DFT results

r2SCAN (our DFT code, relaxing) gives the Cu Σ13(134) GB + S_i (site 1) a GB segregation energy E_seg per defect of -0.782 eV, a γGB of 0.562 J m-2, an excess volume per unit grain boundary area of 0.695 Å and a specific resistance AR of 0.5875 fΩ m².
r2SCAN (VASP, relaxed) gives S in a void of the film (site 3, with 3 Ti and 2 Si as neighbours) at a contact of amorphous Ti0.62(Si,Ge)0.38 on Si0.5Ge0.5, sample 4 an impurity segregation energy from the bulk of -4.28 eV, an n-SBH change of 0.0347 eV and a volume change on adding the dopant of 0.407 Å3.
LDA (SIESTA, on a learned potential's structure, basis: double-ζ polarised, transmission mesh ang: 130) gives a Σ13(510) grain boundary in Ir (second structure) with Cl at interstitial site 1 and substitutional Cl at the loose site a specific resistance AR of 0.684 fΩ m².
PET-MAD (a learned potential) gives O on the Ir(111)-supported Rh monolayer with an interlayer of Pd (slab strained by +8%) an adsorption energy of oxygen at a coverage of 1/4 ML of -3.87 eV, an adsorption energy E_ads of the O added between 1/4 and 1/2 ML of -3.14 eV, a differential O chemisorption energy (1/2 → 1 ML) of -2.54 eV and a perpendicular O vibrational frequency at 1/4 ML of 334 1/cm.
HSE06 (CP2K, on a learned potential's structure) predicts that P hopping along NH(for O)-Si⁴⁺-O at a Si(110)/SiO2 interface, model C (around 30: Si-O-Si 156° and 147°) at -2.0% strain has a formation energy with the atom's chemical potential taken in crystalline Si of 3.64 eV and an energy difference for the hop (final minus initial) of 0.506 eV.
HSE06 (our DFT code) gives chemisorbed O on 1 ML Pt/Au(111) an adsorption energy of oxygen at a coverage of 1/4 ML of -1.56 eV and a Δφ(θ = 1/4 ML) of 0.00 eV.
r2SCAN (VASP, relaxed) gives the aluminum dopant replacing silicon at film site 7, next to 6 Ti and 2 Si atoms, in sample 1 of an amorphous Ti0.50Si0.50 contact to silicon an impurity segregation energy from the bulk of -0.936 eV, an n-SBH change of 0.00248 eV and a volume change on adding the dopant of 2.19 Å3.
kinetic Monte Carlo on r2SCAN (VASP) gives chemisorbed oxygen on V(110) dosed at 250 K with 300 L of O2 a surface coverage of O atoms of 0.99 ML.
PET-MAD (a learned potential) predicts that the Si¹⁺–O–Si⁴⁺ hop of carbon in model A of the interface between (110) silicon and SiO2 (crossing path 28, Si–O–Si bond angle of 150°) has a formation energy with the atom's chemical potential taken in crystalline Si of 3.01 eV and an energy difference for the hop (final minus initial) of 0.0562 eV.
PET-MAD (a learned potential) predicts that a (11-23) grain boundary in Ru with S for its tight atom has a GB segregation energy E_seg per defect of -1.76 eV and an excess volume per unit grain boundary area of 0.633 Å.
r2SCAN (VASP, relaxed) gives As_Si at the a-Ti0.50Si0.50/Si contact (plane 5, site 1, 4 Si neighbours, sample 23) an impurity segregation energy from the bulk of -0.286 eV, an n-SBH change of -0.876 eV and a volume change on adding the dopant of 1.82 Å3.
PET-MAD (a learned potential, unrelaxed) predicts that the sulfur dopant replacing silicon at film site 8, next to 9 Ti and 1 Si atoms, in sample 14 of an amorphous Ti0.50Si0.50 contact to silicon has an impurity segregation energy from the bulk of -1.57 eV.